DFT results

Calculations on SrAl2O4 in P21 with r2SCAN meta-GGA yield a ρ_calc of 3.56 g/cm^3, a formation energy with respect to competing phases of -7 meV per atom and a cohesion energy of 6.23 eV/atom.
With DFT (PBE), we obtain for Ni2TiTe2 in P-3m1 a ρ_calc of 6.38 g/cm^3, a formation energy with respect to competing phases of 5 meV per atom, a cohesion energy of 4.39 eV/atom and a D(EF) of 0.46 per eV per atom.
With r²SCAN+rVV10, we obtain for CoSiTa in Pnma a ρ_calc of 11.45 g/cm^3, a formation energy with respect to competing phases of -119 meV per atom, a cohesion energy of 6.74 eV/atom and a D(EF) of 0.22 per eV per atom.
Calculations on LaAuCd in P-62m with r2SCAN meta-GGA yield a ρ_calc of 9.84 g/cm^3, a formation energy with respect to competing phases of -28 meV per atom, a cohesion energy of 3.54 eV/atom and a D(EF) of 0.82 per eV per atom.
With r2SCAN meta-GGA, we obtain for BaLa3Bi4 in Pm-3m a ρ_calc of 7.45 g/cm^3, a formation energy with respect to competing phases of 99 meV per atom, a cohesion energy of 4.03 eV/atom and a D(EF) of 0.51 per eV per atom.
With r2SCAN meta-GGA, we obtain for Li₂O₃Sn in C2/m a ρ_calc of 5.03 g/cm^3, a formation energy with respect to competing phases of -45 meV per atom and a cohesion energy of 4.55 eV/atom. In the lab, Li2O3Sn (β, C2/c) shows a density of 4.98 g/cm³ (single crystal, X-ray density, X-ray diffraction).
Calculations on Ag2LuScO4 in R-3m with r²SCAN+rVV10 yield a ρ_calc of 7.14 g/cm^3, a formation energy with respect to competing phases of 22 meV per atom and a cohesion energy of 5.81 eV/atom.
Calculations on B₂Ti₃Y in P6/mmm with DFT (PBEsol) yield a ρ_calc of 4.70 g/cm^3 and a D(EF) of 1.17 per eV per atom.
Calculations on LuCo4In in F-43m with r2SCAN meta-GGA yield a ρ_calc of 10.13 g/cm^3, a formation energy with respect to competing phases of 39 meV per atom, a cohesion energy of 4.42 eV/atom and a D(EF) of 1.15 per eV per atom.
Calculations on H₄InKO₄ in C2 with r2SCAN meta-GGA yield a ρ_calc of 3.62 g/cm^3 and a cohesion energy of 3.78 eV/atom.
With r2SCAN meta-GGA, we obtain for HNaPd in P4/mmm a ρ_calc of 5.24 g/cm^3, a formation energy with respect to competing phases of 51 meV per atom, a cohesion energy of 2.73 eV/atom and a D(EF) of 0.13 per eV per atom.
With r2SCAN meta-GGA, we obtain for FeSbV in F4̄3m a ρ_calc of 7.56 g/cm^3, a formation energy with respect to competing phases of 58 meV per atom, a cohesion energy of 4.09 eV/atom and a D(EF) of 0.22 per eV per atom.
With DFT (PBEsol), we obtain for CsCl-type CaTl a ρ_calc of 7.28 g/cm^3 and a D(EF) of 0.48 per eV per atom.
Calculations on Au₂BiTl in P6̄m2 with DFT (PBE) yield a ρ_calc of 12.89 g/cm^3, a formation energy with respect to competing phases of 8 meV per atom, a cohesion energy of 2.70 eV/atom and a D(EF) of 0.40 per eV per atom.
With r2SCAN meta-GGA, we obtain for RbLuSn2O6 in C2/m a ρ_calc of 6.21 g/cm^3, a formation energy with respect to competing phases of 21 meV per atom and a cohesion energy of 5.20 eV/atom.
With r2SCAN meta-GGA, we obtain for K2TiCl6 in I4/m a ρ_calc of 2.36 g/cm^3, a formation energy with respect to competing phases of -67 meV per atom and a cohesion energy of 3.66 eV/atom. In experiments on K2TiCl6 (Fm-3m), the density is 2.4 g/cm³ (298 K).